LaOF (110) (F-43m, No. 216) (10.2 Å film) was studied in DFT (PBEsol), where its ionization energy equals 4.79 eV.

GeSi₃C₃Sn (11-20) (P3m1, No. 156) (3.4 Å film) was studied in DFT (PBE), where its ionization energy equals 4.81 eV.